When F-43m CdTe containing 4.5×10²⁰ cm⁻³ of Li_Cd defects (3.12% of Cd sites) (periodic array of neutral dopants, at the undoped r2SCAN+rVV10 lattice, no spin-orbit coupling) is calculated with LAK on r2SCAN geometries (remark: not checked against measurements), the energy shift of the top of the valence band on doping, with the cores of the host atoms lined up is 0.030 eV, the band-unfolding weight of the VBM state is 99 %, the Li character of the VBM is 0.2 %, the shift of the conduction band minimum on doping, referenced to the host atomic cores is 0.086 eV, the CBM spectral weight is 98 % and the CBM weight on Li is 0.3 %.

When Ti-doped polar orthorhombic Hf0.75Zr0.25O2 (Pca2₁) with Ti on 3.12% of cation sites (stress-free, one quasi-random Hf23Zr8TiO64 cell) is calculated with r2SCAN (remark: not checked against measurements), the VRH bulk modulus is 204 GPa and the shear modulus (Voigt–Reuss–Hill average) is 112 GPa.

We ran optB88-vdW//rev-vdW-DF2 on the reaction Rh(C2H4)2(acac)* + O* → Rh(C2H4)2* + CH3C(O)2CHC(CH3)O* on Rh(111) precovered with 7.6 O per nm² (1.57 nm² cell, acac: acetylacetonate) (remark: the same calculation in rev-vdW-DF2 missed its lab check on clean surfaces' barriers; the layer has a lower arrangement that the search missed; the barrier may be too high, as the path starts above the reactants' lowest state; the layer rearranges into a higher form than its reference, and a lower one may exist; the search may have missed a lower arrangement of the layer; the barrier may be too low, as DFT didn't follow the whole path; DFT didn't follow the whole path) and found that its reaction barrier referenced to the separately adsorbed reactants is 2.00 eV.

We ran LAK on r2SCAN geometries on an O atom (bonded to 1 In and 3 Zn at 1.96 to 2.16 Å) in a-In-Zn-O (cation ratio In:Zn = 1:2) (defect-free, quenched sample 4) (remark: such values missed their lab check; a learned potential made the glass) and found that its ¹⁷O quadrupole coupling constant (C_Q) is -1.66 MHz.

When the reaction Al-O-H* + Sn(NMe2)4 → Al-O-Sn(NMe2)3* + HNMe2 (next cycle's ligand exchange; following O-H* + AlMe3 → O-AlMe2* + CH4 and then O-AlMe2* + H2O → O-AlMe(OH)* + CH4 and then O-AlMe(OH)* + H2O → O-Al(OH)2* + CH4; the grafted Al is bonded to one O and one OH of the surface) on α-cristobalite SiO2(101) with 4.9 single silanols per nm² (1.63 nm² cell) is calculated with HSE06-D3(BJ)//r2SCAN+rVV10 with a ωB97M-V cluster correction (remark: r2SCAN+rVV10 missed its lab check on barriers; a barrierless path may exist; a lower path may exist; the starting surface has a lower form), the energy barrier relative to the adsorbed reactants is 0.37 eV, the TS energy relative to isolated reactants is -1.29 eV, the back-reaction barrier from the surface-bound products is 0.70 eV and the overall activation energy (maximum energy increase from any state to any later state, including desorption) is 0.73 eV.

When the gas-phase reaction between MoOCl4 and HF yielding the addition product Mo(OH)Cl4F is calculated with PBE0-D3(BJ)//ωB97X-D3(BJ) (remark: not checked against measurements), the 298 K reaction enthalpy is 54.3 kJ mol⁻¹.

When the etch step (*N)SiF3 + HF(g) → *NH + SiF4(g) (HF breaking the last Si-N back bond, with a neighbouring group of the surface as the proton's relay; once the site has reacted with 2 HF; the site also has a dative bond to *NH2) on amorphous Si3N4 with 4.3 NH2 and 4.3 NH per nm² (at the Si that starts bonded to F at 1.61, F at 1.61, F at 1.63, N at 1.73 and N at 2.15 Å, whose 1.73 Å bond breaks, 1.16 nm² cell) is calculated with r2SCAN+rVV10 (remark: not checked against measurements; one patch of a glass that a learned potential made; one site of one small amorphous model; the surface is metastable, as it has a lower form), the ΔE_ads prior to reaction (< 0 when bound) is -0.89 eV.

When the reaction O-H* + Ta(NtBu)(NEt2)3 → O-Ta(NtBu)(NEt2)2* + HNEt2 (first ligand exchange) on hydroxylated (0001) surface of α-Al2O3 with a bridging OH density of 15.3 nm⁻² (1.37 nm² cell) is calculated with rev-vdW-DF2//r2SCAN+rVV10 (remark: not checked against measurements), the adsorption energy of the reactant before it reacts (negative values mean binding) is -1.09 eV, the energy of the separated products relative to the separated reactants is -0.66 eV, the E_rxn at the most stable site found (separated products vs. separated reactants) is -1.60 eV and the reaction energy from separated reactants to adsorbed products, before desorption is -0.10 eV.

When an interstitial P atom in cubic ordered AlSb0.125As0.875 in F-43m (an ordered alloy) is calculated with DD-RSH-CAM (remark: the guest may have taken a host atom's site), the minimum P–Al interatomic distance in charge state +3 is 2.42 Å.

We ran r2SCAN+rVV10 on a C atom (in C5O5W; bonded to O and W, and to Ir of the surface; one of 2 alike) of the adsorbed product of the step W(CO)6 → W(CO)5* + CO* on bare Ir(111) slab (coverage 0.98 per nm²) (remark: the product may have lower forms) and found that its C-O bond distance is 1.17 Å, its C-W bond distance is 2.19 Å, its length of the C-Ir bond to the substrate is 2.02 Å and its vertical distance above the highest heavy atom of the adsorbate-free surface is 2.2 Å.

We ran r2SCAN on Ta replacing vanadium in hexagonal AlCV2 in P6_3/mmc and found that its local magnetic moment on Ta is 0 μ_B, its trace of the relaxation volume tensor is 5.7 Å^3, its shortest Ta-C interatomic distance is 2.11 Å and its shortest Ta-Al interatomic distance is 2.74 Å.

We ran RPBE//rev-vdW-DF2 on C2H2* on Al/Cu-terminated θ-CuAl2(101) (remark: the same calculation in rev-vdW-DF2 missed its lab check) and found that its adsorption energy E_ads (negative = bound) is -1.45 eV and its formation energy relative to CH4(g) and H2(g) is 3.08 eV.

We ran LAK on r2SCAN geometries on a Ga atom (bonded to 5 O; 3.34 Å from the defect) at an O vacancy holding one H (charge -1; as H on metal; the missing O was bonded to 1 In and 2 Ga; nearest metals In at 1.8 Å, Ga at 1.8 Å, Ga at 2.4 Å, Ga at 3.2 Å and Ga at 3.3 Å) in amorphous 1:4:1 indium-gallium-zinc oxide (remark: such values missed their lab check; a learned potential made the glass; metals trap two of the electrons, and in HSE06 such forms are almost never as stable as charge +1; the sign means little, as η is near 1) and found that its quadrupole interaction constant C_Q of the ⁷¹Ga nucleus is -4.4 MHz.

We ran r2SCAN on the In self-interstitial in InP (net spin 1 μB at charge +2 and 0 μB at charge +1) and found that its mass-weighted structural difference ΔQ = (Σ mi ΔR_i²)^½ between charge states +2 and +1 is 1.62 amu^½ Å and its largest atomic displacement between the +2 and +1 charge states is 0.07 Å.

We ran B3LYP-D4/C-PCM on the first transition state in the aqueous cleavage of the Ga-N bond of Ga(OH)2(H2O)-NHGa(OH)2(H2O) (a cluster model of GaN) by NH2OH (by its O) (3 further explicit waters, etchant at 1 mol/L, a path on which the metal first binds the new group; at this point: Ga-O forms) and found that its magnitude of the imaginary vibrational frequency is 83 cm^-1.

We ran rev-vdW-DF2 on H2 on Mo(110) with 12.5 preadsorbed NH per nm² (1.12 nm² cell) and found that its adsorbate net charge from Bader charge analysis is -0.03 e, its adsorption-induced work function change is 0.04 eV and its highest-frequency harmonic mode of the adsorbate is 4157 cm^-1.